Calculated properties

crystal  case  method  remark  electric quadrupole interaction constant C_Q(⁶⁷Zn) [MHz]
a-InGaZnO4 obtained at a quenching rate of 270 K ps⁻¹  Zn atom (bonded to 4 O at 1.86 to 2.09 Å), defect-free, melt-quenched sample 7  HSE06 on r²SCAN geometries  such values missed their lab check; a learned potential made the glass  -27.3